Simulation summary

the gas-phase ligand exchange Ni(acac)2 + SiH3N(CH3)2 → Ni(N(CH3)2)(acac) + SiH3OC(CH3)(CHC(CH3)(O)) (acac: acetylacetonate) was studied in ωB97X-D3(BJ), where its length of the newly formed Ni–N bond in the first product equals 1.79 Å, its Mayer bond order between the newly bonded Ni and N atoms in the first product equals 1.06 and its Hirshfeld stockholder charge on the first product's nickel atom equals 0.32 e.